| crystal | case | theory | remark | lower bound on the uptake rate on Ru(0001) relative to that on SiO2 at 150 °C, as log10 | orders of magnitude by which uptake on Ru(0001) is faster than on SiO2 at 150 °C, upper limit |
|---|---|---|---|---|---|
| bare Ru(0001) versus amorphous SiO2 with 4.1 OH per nm² | initial uptake of (2,4-dimethylpentadienyl)(ethylcyclopentadienyl)ruthenium after the inhibitor aniline (100 Pa; a full layer wherever it stays), precursor at 10 Pa | transition-state theory on optB88-vdW//r²SCAN+rVV10 (no better than guessing on published processes) | r2SCAN+rVV10 missed its lab check on sticking probabilities; first steps on ideal surfaces, not a film's selectivity; one patch of a glass that a learned potential made; the limits are for a further step that takes 1 s or no time; the slab has a lower form; this approach missed its lab check on selectivity; uptake on Ru(0001) may be too high; uptake on SiO2 is rough | 0.0 | 4.3 |